Calculated properties

Crystal & Theory & Remark & Result \\
\hline
MoS2 with 10% WS2, doped with 10^20.59 cm⁻³ Ta, grown at 1100 °C with anion share 0.7 and 10^−2 bar of hydrogen, annealed at 500 °C & VASP (PBEsol with hybrid band edges) & hydrogen from H2 or its compound with the anion, whichever gives it the lower chemical potential & log₁₀ of the hole density in cm⁻³ 20.59; base-10 logarithm of the equilibrium solubility in cm⁻³ 20.59; chemical-potential supersaturation -0.00169 eV \\
4H-SiC, doped with 10^18 cm⁻³ B, grown at 1600 °C with anion share 1 & VASP (PBEsol with hybrid band edges) & - & log₁₀ of the hole density in cm⁻³ 15.86; chemical-potential supersaturation -0.397 eV \\
cadmium-doped InP with a dopant concentration of 10^18.3 cm⁻³, annealed at 475 °C after growth at 475 °C, an anion share of 0.33 and a hydrogen partial pressure of 10^−1 bar & VASP (PBEsol with hybrid band edges) & - & log₁₀ of the hole density in cm⁻³ 17.16; thermal ionisation energy of the acceptor 0.0406 eV; log₁₀ of the charge carried by compensating defects in e per cm³ 17.85; chemical-potential supersaturation 0.137 eV \\
Mg-doped GaAs (10^17.8 cm⁻³) grown at 1000 °C with an anion share of 0.6 & VASP (PBEsol) & - & log₁₀ of the hole density in cm⁻³ 17.75; thermal ionisation energy of the acceptor 0.0202 eV; base-10 logarithm of the equilibrium solubility in cm⁻³ 19.99; chemical-potential supersaturation -0.825 eV \\
CuAlO$_{2}$ grown in a hydrogen ambient (10^−4 bar, 1100 °C, anion share 0.6, Cu share 1) with Mg at a doping level of 10^20.66 cm⁻³ and given a post-growth anneal at 775 °C & our DFT code (r2SCAN) & hydrogen from H2 or its compound with the anion, whichever gives it the lower chemical potential & log₁₀ of the hole density in cm⁻³ 19.44; thermal ionisation energy of the acceptor 0.541 eV; log₁₀ of the charge carried by compensating defects in e per cm³ 13.76; chemical-potential supersaturation -0.696 eV \\
germanium–silicon with 50% silicon content, grown at 900 °C and doped with gallium to 10^19.6 atoms/cm³ & VASP (PBEsol with hybrid band edges) & - & log₁₀ of the hole density in cm⁻³ 19.60; thermal ionisation energy of the acceptor 0.0256 eV; chemical-potential supersaturation -0.318 eV \\
silicon–germanium with 10% germanium content, grown at 650 °C and doped with boron to 10^19.55 atoms/cm³ & VASP (PBEsol) & - & log₁₀ of the hole density in cm⁻³ 19.55; thermal ionisation energy of the acceptor 0.0244 eV; base-10 logarithm of the equilibrium solubility in cm⁻³ 18.91; chemical-potential supersaturation 0.141 eV \\
CuBr–30% CuI solid solution with 10^17.5 cm⁻³ Li doping, grown at 250 °C (anion share 1) & VASP (PBEsol with hybrid band edges) & - & log₁₀ of the hole density in cm⁻³ 17.68; thermal ionisation energy of the acceptor 0.212 eV; log₁₀ of the charge carried by compensating defects in e per cm³ 18.37; chemical-potential supersaturation -0.445 eV \\
CuInSe$_{2}$:Cd (N_Cd = 10^20.1 cm⁻³, T$_{growth}$ = 950 °C, anion share = 0.95, Cu share = 1) & our DFT code (r2SCAN) & - & log₁₀ of the hole density in cm⁻³ 21.16; log₁₀ of the charge carried by compensating defects in e per cm³ 19.56; chemical-potential supersaturation -0.330 eV \\
Na-doped SnSe (10^17 cm⁻³) grown at 295 °C with an anion share of 1 & VASP (PBEsol) & - & log₁₀ of the hole density in cm⁻³ 19.49; thermal ionisation energy of the acceptor 0.00147 eV; base-10 logarithm of the equilibrium solubility in cm⁻³ 20.31; chemical-potential supersaturation -0.523 eV \\
CuGaO$_{2}$:Mg (N_Mg = 10^20.7 cm⁻³, T$_{growth}$ = 570 °C, anion share = 0.7, Cu share = 1) & our DFT code (r2SCAN) & - & log₁₀ of the hole density in cm⁻³ 19.20 \\
Be-doped GaAs (10^19.21 cm⁻³) grown at 950 °C with an anion share of 0.41 & HSE (33% exact exchange) defect energies in mass action & - & log₁₀ of the hole density in cm⁻³ 19.21; log₁₀ of the charge carried by compensating defects in e per cm³ 14.35; chemical-potential supersaturation -0.410 eV \\